Calculations on a Si vacancy with added H near the interface of nitrided SiO2 on 4H-SiC(11-20) (2.2 Å into the 4H-SiC from interface 1) with HISS (remark: one site in one model; the same calculation in HSE06 missed its lab check) yield a position of the -1/-2 charge transition level relative to the valence-band maximum of 4H-SiC of 2.66 eV and a position of the -2/-3 charge transition level relative to the valence-band maximum of 4H-SiC of 3.32 eV.